First-principles data

According to DFT-PBEsol, PtHgAs2 (R3m, no. 160) (remark: doubtful: it includes the strain energy of another functional's geometry) has a formation energy of 0.16 eV per atom.